WRuB₄ in P-6m2, #187, vanadium substitutional on tungsten, 1/4 substitution by r²SCAN -> unit cell dimension a 2.903 angstrom, length of lattice vector c 7.477 angstrom, avg. dopant–NN distance (8 neighbors) 2.259 angstrom, relative change in mean atomic volume -1.164 %
Na₂PbMnBr₆ in R3, #146, iodine substitutional on bromine (site 1 of 2), 1/18 substitution by HSE -> calculated widest DOS gap near the Fermi level EF 3.781 eV, calculated energy separation between the highest filled and lowest empty states 3.781 eV, net μ_spin per cell 15 μ_B, largest on-site spin moment 4.674 μ_B
MgSnC2O6 in R-3 by HSE -> unit cell dimension a 4.895 angstrom, length of lattice vector c 16.68 angstrom
(100) Pd₄Ge surface in Cmmm, #65, 6.0 Å slab by rev-vdW-DF2 -> work function φ 5.03 eV